wurtzite gallium nitride in No. 186, F–vacancy defect pair (F<sub>N</sub>–V<sub>Ga</sub>), charge +1, spin 1, about Cs symmetry, nucleus: Ga with 4 N at 1.92 to 1.95 Å, 1.92 Å from the atom with the most spin, mean of 2 alike by DD-PBE0 on HSE06 geometries (remark: the ground state is unsure) => quadrupole coupling eQVzz/h of ⁶⁹Ga -9.40 MHz, net spin on the atom (in its Voronoi cell) -0.004 electrons